According to optB88-vdW//rev-vdW-DF2, the reaction Ni(CH2CHCH2)(Cp)* → Ni(CH2CHCH2)* + (Cp)* on Al/Ni-terminated NiAl(110) precovered with 12.8 Al per nm² (surface cell area 0.94 nm²) (remark: the same calculation in rev-vdW-DF2 missed its lab check on clean surfaces' barriers; the barrier may be far too high, as the path may not begin at the reactant's lowest pose; the saddle has no imaginary mode on a rigid slab; DFT didn't follow the whole path) has an energy of the transition state relative to the gas-phase reactant of -1.01 eV.
At the r2SCAN+rVV10//rev-vdW-DF2 level, the reaction MoI4* → MoI3* + I* on Mo(110) precovered with 10.7 Si per nm² (1.12 nm² cell) (remark: the same calculation in rev-vdW-DF2 missed its lab check on clean surfaces' barriers) shows an energy of the transition state relative to the gas-phase reactant of -3.12 eV.
At the rev-vdW-DF2 level, the reaction CH3OH* → CH3* + OH* on Ru(10-15) precovered with 2.2 tmm per nm² (1.35 nm² cell, tmm: trimethylenemethane) (remark: this method missed its lab check on clean surfaces' barriers; the layer has a lower arrangement that the search missed; counts from the reactant's rearranged layer; the search may have missed a lower arrangement of the layer) shows an energy of the transition state relative to the gas-phase reactant of 0.61 eV and an energy of the transition state less that on the clean surface, both relative to the gas of 0.45 eV.
According to optB88-vdW//rev-vdW-DF2, the reaction Mo(N(CH3)2)4* → Mo(CH3NCH2)(N(CH3)2)3* + H* on Si-terminated tetragonal MoSi2(112) precovered with 6.1 Cl per nm² (surface cell area 1.65 nm²) (remark: the same calculation in rev-vdW-DF2 missed its lab check on clean surfaces' barriers; the surface itself rearranges; the layer rearranges into a higher form than its reference, and a lower one may exist; the search may have missed a lower arrangement of the layer; may include a further rebuilding of the surface; any barrier to entering the layer is left out) has an energy of the transition state relative to the gas-phase reactant of -0.76 eV.
At the r2SCAN+rVV10//rev-vdW-DF2 level, the reaction Rh(cod)(Cp)* → Rh(Cp)* + cod* on Rh(111) precovered with 5.1 H per nm² (1.57 nm² cell, cod: 1,5-cyclooctadiene) (remark: the same calculation in rev-vdW-DF2 missed its lab check on clean surfaces' barriers; any barrier to entering the layer is left out; DFT didn't follow the whole path; the slab's lower magnetic state isn't used) shows an energy of the transition state relative to the gas-phase reactant of -0.18 eV.
At the RPBE//rev-vdW-DF2 level, the reaction Ru(acac)3* → Ru(acac)2* + acac* on Al-terminated RuAl(100) precovered with 4.3 C2H5 per nm² (1.61 nm² cell, acac: acetylacetonate) (remark: a lower path may have been missed; only an estimate, as no saddle converged) shows an energy of the transition state relative to the gas-phase reactant of 6.32 eV.
According to r2SCAN+rVV10//rev-vdW-DF2, the reaction AlCpI2* → AlCpI* + I* on Al/Cu-terminated η2-CuAl(001) (axes b < c < a) (remark: the same calculation in rev-vdW-DF2 missed its lab check; the barrier may be too low, as DFT didn't follow the whole path) has an energy of the transition state relative to the gas-phase reactant of -2.25 eV.
According to RPBE//rev-vdW-DF2, the reaction Ir(EtCp)(cod)* → Ir(cod)* + (EtCp)* on Ir(211) precovered with 7.7 NH per nm² (1.82 nm² cell, cod: 1,5-cyclooctadiene) (remark: the saddle has no imaginary mode on a rigid slab; any barrier to entering the layer is left out; DFT didn't follow the whole path) has an energy of the transition state relative to the gas-phase reactant of 2.44 eV.
According to rev-vdW-DF2, the reaction Co(CH2CHCH2)(CO)3* → Co(CH2CHCH2)(CO)2* + CO* on Co/Si-terminated CoSi(100) precovered with 2.6 CH2CHCH2 per nm² (surface cell area 1.56 nm²) (remark: this method missed its lab check on clean surfaces' barriers; the barrier may be too high, as the path starts above the reactants' lowest state; any barrier to entering the layer is left out) has an energy of the transition state relative to the gas-phase reactant of -0.65 eV.
At the optB88-vdW//rev-vdW-DF2 level, the reaction H2* → 2 H* on Al-terminated γ-TiAl(110) precovered with 10.2 CH3 per nm² (surface cell area 1.37 nm²) (remark: the same calculation in rev-vdW-DF2 missed its lab check on clean surfaces' barriers; the layer has a lower arrangement that the search missed; the surface itself rearranges; counts from the reactant's rearranged layer; may include a further rebuilding of the surface) shows an energy of the transition state relative to the gas-phase reactant of 1.24 eV and an energy of the transition state less that on the clean surface, both relative to the gas of 0.36 eV.
At the RPBE//rev-vdW-DF2 level, SiH2I2* → SiHI2* + H* on the Si-terminated NiSi2(111) surface with 5.2 CH2CHCH2/nm² preadsorbed (surface cell area 1.15 nm²) (remark: the layer has a lower arrangement that the search missed; the surface itself rearranges; the search may have missed a lower arrangement of the layer; the barrier may be too low, as DFT didn't follow the whole path) shows an energy of the transition state relative to the gas-phase reactant of 1.85 eV.
At the RPBE//rev-vdW-DF2 level, SiHCl3* → SiCl3* + H* on Ru/Si-terminated CsCl-type RuSi(110) with 14.4 Si/nm² preadsorbed (surface cell area 0.97 nm²) shows an energy of the transition state relative to the gas-phase reactant of 1.23 eV.
According to optB88-vdW//rev-vdW-DF2, the reaction Sc(MeCp)3* → Sc(MeCp)2* + (MeCp)* on Al/Sc-terminated Al3Sc(111) precovered with 3.4 C2H5 per nm² (surface cell area 2.03 nm²) (remark: the same calculation in rev-vdW-DF2 missed its lab check on clean surfaces' barriers; the barrier may be too high, as the path starts above the reactants' lowest state; only an estimate, as no saddle converged) has an energy of the transition state relative to the gas-phase reactant of 0.33 eV.
According to optB88-vdW//rev-vdW-DF2, the reaction Ni(iPr-amd)2* → Ni(CH3CH(CH3)NC(CH2)NCH(CH3)CH3)(iPr-amd)* + H* on Ni/Si-terminated NiSi(111) precovered with 3.9 CH3 per nm² (1.54 nm² cell, iPr-amd: N,N'-diisopropylacetamidinate) (remark: the same calculation in rev-vdW-DF2 missed its lab check on clean surfaces' barriers; the surface itself rearranges; the layer rearranges into a higher form than its reference, and a lower one may exist) has an energy of the transition state relative to the gas-phase reactant of 0.11 eV.
At the rev-vdW-DF2 level, the reaction AlH3(N(CH3)3)* → AlH2(N(CH3)3)* + H* on Al/Ir-terminated IrAl(110) precovered with 3.9 Al per nm² (surface cell area 1.02 nm²) (remark: this method missed its lab check on clean surfaces' barriers; the barrier may be far too high, as the path may not begin at the reactant's lowest pose; the saddle has no imaginary mode on a rigid slab; an earlier saddle may be higher) shows an energy of the transition state relative to the gas-phase reactant of -1.66 eV and an energy of the transition state less that on the clean surface, both relative to the gas of 1.84 eV.
According to RPBE//rev-vdW-DF2, the elementary step WBr5* → WBr4* + Br* on tetragonal WSi2(112) (Si termination) with N(CH3)2 pre-adsorbed at 3.2 per nm² (surface cell area 1.24 nm²) (remark: the barrier may be too high, as the path starts above the reactants' lowest state; the surface itself rearranges; the layer rearranges into a higher form than its reference, and a lower one may exist) has an energy of the transition state relative to the gas-phase reactant of 2.23 eV and an energy of the transition state less that on the clean surface, both relative to the gas of 4.00 eV.
According to rev-vdW-DF2, the reaction Cu(P(CH3)3)(Cp)* → Cu(P(CH3)3)* + (Cp)* on Al-terminated θ-CuAl2(001) precovered with 15.9 Al per nm² (surface cell area 1.83 nm²) (remark: this method missed its lab check on clean surfaces' barriers; the saddle has no imaginary mode on a rigid slab; the saddle is mainly another motion than the bond's breaking) has an energy of the transition state relative to the gas-phase reactant of -1.77 eV and an energy of the transition state less that on the clean surface, both relative to the gas of -0.04 eV.
According to RPBE//rev-vdW-DF2, the reaction SiHCl3* → SiCl3* + H* on Si-terminated C54-TiSi2(111) precovered with 13.2 F per nm² (1.36 nm² cell) (remark: the barrier may be too high, as the path starts above the reactants' lowest state; the surface itself rearranges; counts from the reactant's rearranged layer; the top may be too high, as its layer is in a higher form than the reactant's; the search may have missed a lower arrangement of the layer; may include a further rebuilding of the surface; the layer is metastable) has an energy of the transition state relative to the gas-phase reactant of 3.02 eV.
According to r2SCAN+rVV10//rev-vdW-DF2, the reaction Nb(CH3)3Cl2* → Nb(CH2)(CH3)2Cl2* + H* on Si-terminated NbSi2(10-12) precovered with 13.7 Si per nm² (1.53 nm² cell) (remark: the same calculation in rev-vdW-DF2 missed its lab check on clean surfaces' barriers; the layer has a lower arrangement that the search missed) has an energy of the transition state relative to the gas-phase reactant of 0.50 eV.
According to RPBE//rev-vdW-DF2, the reaction MoOCl4* → MoOCl3* + Cl* on Si-terminated Mo3Si(110) precovered with 14.8 H per nm² (1.35 nm² cell) (remark: the saddle has no imaginary mode on a rigid slab; the layer rearranges into a higher form than its reference, and a lower one may exist; any barrier to entering the layer is left out) has an energy of the transition state relative to the gas-phase reactant of -0.96 eV.
At the rev-vdW-DF2 level, the reaction Al(CH3)2Cl* → Al(CH3)2* + Cl* on Al-terminated Al3Ta(110) precovered with 15.1 F per nm² (1.4 nm² cell) (remark: this method missed its lab check on clean surfaces' barriers; the layer has a lower arrangement that the search missed; the surface itself rearranges; counts from the reactant's rearranged layer; the search may have missed a lower arrangement of the layer; may include a further rebuilding of the surface; any barrier to entering the layer is left out) shows an energy of the transition state relative to the gas-phase reactant of -1.77 eV.
According to r2SCAN+rVV10//rev-vdW-DF2, the decomposition of surface-bound CH2CCH2 to surface-bound CH2CCH and hydrogen adatom on Co(0001) (remark: the same calculation in rev-vdW-DF2 missed its lab check; the saddle is mainly another motion than the bond's breaking) has an energy of the transition state relative to the gas-phase reactant of -1.64 eV.
According to optB88-vdW//rev-vdW-DF2, the reaction SiHCl3* → SiCl3* + H* on Si-terminated MnP-type RhSi(011) (axes b < a < c) precovered with 20.2 Rh per nm² (surface cell area 1.58 nm²) (remark: the same calculation in rev-vdW-DF2 missed its lab check on clean surfaces' barriers; the path may rise further; only an estimate, as no saddle converged; further bonds break past the saddle) has an energy of the transition state relative to the gas-phase reactant of -0.68 eV.
At the rev-vdW-DF2 level, the elementary step SiH3CH3* → SiH2CH3* + H* on the Si termination of TaSi2(10-12) at 17.7 nm⁻² Ta precoverage (surface cell area 1.53 nm²) (remark: this method missed its lab check on clean surfaces' barriers; the layer has a lower arrangement that the search missed; further bonds break past the saddle) shows an energy of the transition state relative to the gas-phase reactant of -2.57 eV and an energy of the transition state less that on the clean surface, both relative to the gas of -1.81 eV.